{"compound": "bare (10-10) face of AlN", "system": "reaction Zn(C2H5)2(g) → ZnC2H5* + C2H5* (dissociative adsorption; ZnC2H5 goes to the N atom and C2H5 to the Al atom) at two bonded surface atoms (bare Al and bare N), 1.23 nm² surface cell", "method": "HSE06-D3(BJ)//r²SCAN+rVV10", "remark": "not checked against measurements", "reaction energy relative to the separated reactants [eV]": -2.91}
{"compound": "surface reaction HCN_ads → CH_ads + N_ads on tetragonal MoSi2(110) terminated by both Mo and Si atoms", "method": "r²SCAN+rVV10//rev-vdW-DF2", "remark": "not checked against measurements", "reaction energy for separately adsorbed reactants and products [eV]": -1.55}
{"compound": "bare Ta(110) surface", "system": "reaction AlCl3 → AlCl2* + Cl* (dissociative adsorption), surface cell area 1.23 nm²", "method": "rev-vdW-DF2//r²SCAN+rVV10", "remark": "not checked against measurements; other bonds change too", "reaction energy relative to the separated reactants [eV]": -3.89}
{"compound": "α-cristobalite SiO2(101) with 4.9 single silanols per nm²", "system": "reaction O-AlEt(OH)* + H2O → O-Al(OH)2* + C2H6 (co-reactant's ligand exchange; following O-H* + AlEt3 → O-AlEt2* + C2H6 and then O-AlEt2* + H2O → O-AlEt(OH)* + C2H6; the grafted Al is bonded to one O and one OH of the surface), 1.63 nm² cell", "method": "HSE06-D3(BJ)//r²SCAN+rVV10", "remark": "not checked against measurements", "reaction energy after byproduct desorption, relative to the separated reactants [eV]": -1.45, "ΔE_rxn from separated reactants to products still adsorbed on the surface [eV]": -1.74, "desorption energy of the gas-phase product [eV]": 0.29}
{"compound": "AlH(CH3)* → Al(CH3)* + H* on the Al-terminated NiAl(100) surface", "method": "optB88-vdW//rev-vdW-DF2", "remark": "this method puts whole depositions too far uphill", "reaction energy for separately adsorbed reactants and products [eV]": -0.31}
{"compound": "HI* to H* + I* step over Si-terminated tetragonal WSi2(112) pre-covered by I at 6.4 per nm²", "system": "1.24 nm² surface supercell", "method": "RPBE//rev-vdW-DF2", "remark": "not checked against measurements; the surface itself rearranges", "reaction energy for separately adsorbed reactants and products [eV]": -0.22}
{"compound": "H-covered Si(100)-(2×1) at 1 ML (one H per dimer atom)", "system": "reaction Si-H* + FeCp2 → Si-Fe(C5H5)* + CpH (ligand exchange on a hydrogen-ended surface), surface cell area 1.18 nm²", "method": "rev-vdW-DF2//r²SCAN+rVV10", "remark": "not checked against measurements; its electronic state is in doubt", "net reaction energy including product desorption, from separated reactants to separated products [eV]": 1.91, "desorption energy of the gaseous product [eV]": 0.57}
{"compound": "amorphous GeSe2", "system": "reaction Ge-Se + H2S → Ge-SH + H-Se of one molecule with one Ge-Se bond, at one 2.38 Å bond picked for a low product, with the attacked Ge bonded to 4 Se, and the leaving Se to 2 Ge at an angle of 81° to the bond", "method": "rev-vdW-DF2 on r²SCAN+rVV10 geometries", "remark": "the same calculation in r2SCAN+rVV10 missed its lab check on reaction energies; a learned potential made the glass", "energy change on reaction, starting from the free gas and the gas-free glass (negative when favoured) [eV]": -0.13}
{"compound": "loss of one H atom from adsorbed Si2H6 to the Si/Ti-terminated Ti5Si3(0001) surface, leaving SiH3SiH2* and H*", "method": "r²SCAN+rVV10//rev-vdW-DF2", "remark": "not checked against measurements; run without spin, with rev-vdW-DF2's change with spin added; the program warned about an electronic state", "reaction energy for separately adsorbed reactants and products [eV]": -1.51}
{"compound": "amorphous SrTiO3", "system": "reaction Ti-O + NH3 → Ti-NH2 + H-O of one molecule with one Ti-O bond, mean over 3 typical bonds", "method": "r²SCAN on r²SCAN+rVV10 geometries", "remark": "the same calculation in r2SCAN+rVV10 missed its lab check on reaction energies; a learned potential made the glass; the search is unsure in glasses with a metal; at some sites the attacked bond doesn't fully break", "energy change on reaction, starting from the free gas and the gas-free glass (negative when favoured) [eV]": 1.51}
{"compound": "hydrogenated amorphous silicon carbonitride (SiCN:H) with 21% H (modelled as Si46N32C26H28)", "system": "reaction Si-H + HBr → Si-Br + H2 of one molecule with one Si-H bond, at one 1.5 Å bond picked as typical, with the attacked Si bonded to H at 1.50, C at 1.82, C at 1.84 and C at 1.88 Å, and the leaving H to 1 Si", "method": "r²SCAN+rVV10", "remark": "this method missed its lab check on reaction energies; the glass is a bond-switching model; this glass's gap and easiest reactions may be those of defects", "final-state energy relative to the free reactant molecule and pristine glass (by-product in the gas phase, negative if exoergic) [eV]": -0.47}
{"compound": "Si32P4O74 supercell representing PSG with Si/P = 8", "system": "reaction Si-O + H2S → Si-SH + H-O of one molecule with one Si-O bond, single typical site: bond length 1.61 Å, Si under attack with 4 O neighbors, departing O with 2 Si neighbors and a bond angle of 158°", "method": "rev-vdW-DF2 on r²SCAN+rVV10 geometries", "remark": "the same calculation in r2SCAN+rVV10 missed its lab check on reaction energies; the glass is a bond-switching model", "energy change on reaction, starting from the free gas and the gas-free glass (negative when favoured) [eV]": 0.96}
{"compound": "otherwise clean (10-10)-oriented InN surface", "system": "reaction OH* + H* → O* + H2(g) (elimination from an adsorbed fragment; the group's H leaves with the other site's H) at two bonded surface atoms (In-OH and N-H), surface cell area 1.61 nm²", "method": "r²SCAN+rVV10", "remark": "not checked against measurements; the surface rearranged as it relaxed", "E_rxn to the isolated products, best site sampled [eV]": 4.38}
{"compound": "CHCCCH* → 2 CHC* on Rh(100)", "method": "RPBE//rev-vdW-DF2", "remark": "not checked against measurements", "reaction energy for separately adsorbed reactants and products [eV]": -0.28}
{"compound": "Ni(C2H5)Cl* → Ni(C2H4)Cl* + H* on Ni(111)", "method": "r²SCAN+rVV10//rev-vdW-DF2", "remark": "this method puts whole depositions too far uphill", "reaction energy for separately adsorbed reactants and products [eV]": -0.38}
{"compound": "CH3NH2(ads) → CH3NH(ads) + H(ads) on Al/Cu-terminated η2-CuAl(001) in the b < c < a axis setting", "method": "optB88-vdW//rev-vdW-DF2", "remark": "not checked against measurements", "reaction energy for separately adsorbed reactants and products [eV]": -0.35}
{"compound": "HfAl2O5 (amorphous)", "system": "reaction Al-O + H2 → Al-H + H-O of one molecule with one Al-O bond, for cleavage of one 1.73 Å bond chosen for its low final-state energy, with attack on Al bound to 4 O and the leaving O bridging 3 Al at 116° and 125° to the cleaved bond", "method": "PBE0-D3(BJ) on r²SCAN+rVV10 geometries", "remark": "the same calculation in r2SCAN+rVV10 missed its lab check on reaction energies; a learned potential made the glass; other bonds change too; the search is unsure in glasses with a metal; the attacked bond doesn't fully break", "energy change on reaction, starting from the free gas and the gas-free glass (negative when favoured) [eV]": 0.45}
{"compound": "bare α-Al2O3(1-102)", "system": "etch step *AlCl2 + HCl(g) → *AlCl2-Cl + H (on 1 Cl) (HCl splitting its H-Cl bond; once the site has reacted with 2 HCl), 1.22 nm² cell", "method": "r²SCAN+rVV10", "remark": "not checked against measurements; other bonds change too; the product isn't quite the equation's", "reaction energy from separated reactants to product [eV]": -0.34}
{"compound": "reaction Hf(CH3)2Cp2* → Hf(CH3)2(Cp)* + (Cp)* on Hf/N-terminated HfN(100)", "method": "optB88-vdW//rev-vdW-DF2", "remark": "this method puts whole depositions too far uphill; an adsorbed state has a lower form, perhaps behind a barrier", "reaction energy for separately adsorbed reactants and products [eV]": -1.78}
{"compound": "InGaZnO4 (amorphous)", "system": "reaction In-O + H2 → In-H + H-O of one molecule with one In-O bond, for a single typical 2.19 Å bond, target In 6-fold coordinated by O, leaving O 4-fold by In at 108°, 112° and 139° to the bond", "method": "r²SCAN+rVV10", "remark": "this method missed its lab check on reaction energies; a learned potential made the glass; other bonds change too; the search is unsure in glasses with a metal; reducing the cations instead may be far more favourable", "energy change on reaction, starting from the free gas and the gas-free glass (negative when favoured) [eV]": 1.30}
{"compound": "CF3C(O)2CC(CF3)O(a) → CC(CF3)O(a) + CF3C(O)O(a) on the iridium (100) surface", "method": "rev-vdW-DF2", "remark": "not checked against measurements", "reaction energy for separately adsorbed reactants and products [eV]": -0.62}
{"compound": "AlH2–N(CH3)3 bond cleavage in adsorbed AlH2(N(CH3)3), leaving AlH2* and N(CH3)3*, on the Al/Ru-terminated (110) surface of RuAl", "method": "optB88-vdW//rev-vdW-DF2", "remark": "this method puts whole depositions too far uphill", "reaction energy for separately adsorbed reactants and products [eV]": 0.42}
{"compound": "SiH4* → SiH3* + H* on Mo(110) already carrying 2.7 × 10¹⁴ N(CH3)2/cm²", "system": "1.12 nm² surface supercell", "method": "optB88-vdW//rev-vdW-DF2", "remark": "not checked against measurements; an adsorbed state may be short-lived; it may split as it lands", "reaction energy for separately adsorbed reactants and products [eV]": -0.41}
{"compound": "the reaction SiH2I2* → SiHI2* + H* on Ni-terminated δ-Ni2Si(100) (axes b < a < c) precovered with 22.9 Ni per nm²", "system": "1.05 nm² cell", "method": "r²SCAN+rVV10//rev-vdW-DF2", "remark": "not checked against measurements; may include the slab's own magnetism; it may split as it lands; an adsorbed state may be short-lived", "reaction energy for separately adsorbed reactants and products [eV]": -1.94}
{"compound": "loss of one I atom from adsorbed SiF2I2 to the Co/Si-terminated CoSi2(110) surface, leaving SiF2I* and I*", "method": "optB88-vdW//rev-vdW-DF2", "remark": "not checked against measurements", "reaction energy for separately adsorbed reactants and products [eV]": -1.41}
{"compound": "ZrHI3* dissociation to ZrI3* + H* on the (110) face of Al-terminated D0₂₃ (ZrAl3-type) ZrAl3", "method": "optB88-vdW//rev-vdW-DF2", "remark": "this method puts whole depositions too far uphill", "reaction energy for separately adsorbed reactants and products [eV]": 0.47}
{"compound": "elementary step SiI3N(CH3)2* + * → N(CH3)2* + SiI3* on Si-terminated Mo5Si3(110)", "method": "r²SCAN+rVV10//rev-vdW-DF2", "remark": "not checked against measurements", "reaction energy for separately adsorbed reactants and products [eV]": -1.51}
{"compound": "Si2H6* → SiH3SiH2* + H* step on Si-terminated TaSi2(10-12) at a CH3 precoverage of 7.9 nm⁻²", "system": "1.53 nm² surface supercell", "method": "rev-vdW-DF2", "remark": "not checked against measurements; the surface itself rearranges; an adsorbed state may be short-lived; it may split as it lands; the layer rearranges into a higher form than its reference, and a lower one may exist; the layer has a lower arrangement that the search missed", "reaction energy for separately adsorbed reactants and products [eV]": -1.31}
{"compound": "hybrid organosilica glass (SiCOH) with CH2 substituted for one in four bridging oxygens (simulation cell Si32C16O48H32)", "system": "reaction Si-O + CH3OH → Si-OCH3 + H-O of one molecule with one Si-O bond, one bond chosen as representative, 1.62 Å long, coordination 3 O + 1 C at the attacked Si and 2 Si at the leaving O, angle at that O 143°", "method": "rev-vdW-DF2 on r²SCAN+rVV10 geometries", "remark": "the same calculation in r2SCAN+rVV10 missed its lab check on reaction energies; the glass is a bond-switching model; other bonds change too", "energy change on reaction, starting from the free gas and the gas-free glass (negative when favoured) [eV]": 1.15}
{"compound": "BF2* → BF* + F* on Pt(111)", "method": "r²SCAN+rVV10//rev-vdW-DF2", "remark": "not checked against measurements", "reaction energy for separately adsorbed reactants and products [eV]": 1.02}
{"compound": "Nb(110) with a terrace F coverage of 7.3 nm⁻²", "system": "etch step *NbOF + *F → NbOF2(g) (the Nb is an adatom, and takes F from the terrace), surface unit cell of 1.23 nm²", "method": "RPBE//r²SCAN+rVV10", "remark": "not checked against measurements", "energy of reaction to the adsorbed products, desorption energy not included [eV]": -0.10}
{"compound": "CH2CCHNH2* → CH2CCHNH* + H* step on the (101) face of Al/Cu-terminated θ-CuAl2", "method": "rev-vdW-DF2", "remark": "not checked against measurements", "reaction energy for separately adsorbed reactants and products [eV]": -0.36}